Computed values

- tetragonal spinel V2CoO4: PBE+U cell volume per atom 11 Å³ per atom